DFT results

formula, space group, system, method, remark, result
Au, "Fm-3m, #225", "freestanding 1.19 nm (111) film, 5 atomic layers, with 6.8 N atoms/nm² adsorbed in an ordered layer on the top face, 300 K, current along [10-1]", r2SCAN meta-GGA, not checked against measurements; the adsorbed layer is unstable against desorbing as molecules, "ballistic electrical conductance per unit transverse length 8.08 G₀/nm; ballistic conductance per unit area 0.525 ×10¹⁵ S/m²; ballistic conductance per unit area relative to bulk 0.582; conductivity normalised by its bulk value at the same constant τ 0.386; G_bal/G_bal,clean along the same crystal direction 0.562"
TaN, Fm-3m, "free-standing 1.91 nm thick (111) film, 15 atomic layers, both faces Ta-terminated, 300 K, current along [10-1]", RPBE on rescaled r²SCAN geometries, not checked against measurements, ballistic electrical conductance per unit transverse length 23.2 G₀/nm; ballistic conductance per unit area 0.935 ×10¹⁵ S/m²; ballistic conductance per unit area relative to bulk 0.579; conductivity normalised by its bulk value at the same constant τ 0.384
TaP, "I4_1md, #109", "freestanding 0.57 nm (001) film, 4 atomic layers, unlike faces with the top one Ta-terminated, with 9 Cl atoms/nm² adsorbed in an ordered layer on the top face, 300 K, current along the more conductive in-plane <100> axis", r2SCAN meta-GGA, not checked against measurements, ballistic electrical conductance per unit transverse length 5.75 G₀/nm; ballistic conductance per unit area 0.783 ×10¹⁵ S/m²; ballistic conductance per unit area relative to bulk 15.3; conductivity normalised by its bulk value at the same constant τ 11.5
NbP, "I4_1md, #109", "freestanding 0.66 nm (112) film, 6 atomic layers, unlike faces with the top one Nb-terminated, with 3.4 N atoms/nm² adsorbed in an ordered layer on the top face, 300 K, current along [11-1]", r2SCAN meta-GGA, "not checked against measurements; magnetic here, unlike the bulk, perhaps spuriously; functionals differ widely on its moments", ballistic-limit G/W (chemical potential shift Δμ = -0.2 eV) 1.35 G₀/nm; ballistic-limit G/W (chemical potential shift Δμ = -0.1 eV) 1.74 G₀/nm; ballistic-limit G/W (chemical potential shift Δμ = +0.1 eV) 2.16 G₀/nm; ballistic-limit G/W (chemical potential shift Δμ = +0.2 eV) 2.81 G₀/nm
CoSi2, Fm-3m, "free-standing 1.13 nm thick (110) film, 6 atomic layers, with 5 Cl atoms/nm² adsorbed in an ordered layer on the top face, 300 K, current along [1-10]", PBEsol on rescaled r²SCAN geometries, not checked against measurements, "ballistic electrical conductance per unit transverse length 8.45 G₀/nm; ballistic conductance per unit area 0.581 ×10¹⁵ S/m²; ballistic conductance per unit area relative to bulk 0.723; conductivity normalised by its bulk value at the same constant τ 0.539; G_bal/G_bal,clean along the same crystal direction 0.880"
Ni, "Fm-3m, #225", "freestanding 0.2 nm (111) film, 1 atomic layer, 300 K, current along [10-1]", r²SCAN on rescaled PBEsol geometries, not checked against measurements, ballistic-limit G/W (chemical potential shift Δμ = -0.2 eV) 6.55 G₀/nm; ballistic-limit G/W (chemical potential shift Δμ = -0.1 eV) 6.78 G₀/nm; ballistic-limit G/W (chemical potential shift Δμ = +0.1 eV) 7.19 G₀/nm; ballistic-limit G/W (chemical potential shift Δμ = +0.2 eV) 6.83 G₀/nm
RhSi, "Pnma, #62", "freestanding 0.77 nm (010) film, 5 atomic layers, 300 K, current along [001]", RPBE on rescaled r²SCAN geometries, not checked against measurements; functionals differ widely on its moments, ballistic-limit G/W (chemical potential shift Δμ = -0.2 eV) 2.15 G₀/nm; ballistic-limit G/W (chemical potential shift Δμ = -0.1 eV) 2.47 G₀/nm; ballistic-limit G/W (chemical potential shift Δμ = +0.1 eV) 3.84 G₀/nm; ballistic-limit G/W (chemical potential shift Δμ = +0.2 eV) 2.92 G₀/nm
Pt2Al3, "P-3m1, #164", "freestanding 2.99 nm (10-10) film, 25 atomic layers, both faces Al-terminated, 300 K, current along [1-210]", PBEsol on rescaled r²SCAN geometries, not checked against measurements, ballistic-limit G/W (chemical potential shift Δμ = -0.2 eV) 18.4 G₀/nm; ballistic-limit G/W (chemical potential shift Δμ = -0.1 eV) 16.8 G₀/nm; ballistic-limit G/W (chemical potential shift Δμ = +0.1 eV) 15.7 G₀/nm; ballistic-limit G/W (chemical potential shift Δμ = +0.2 eV) 15.2 G₀/nm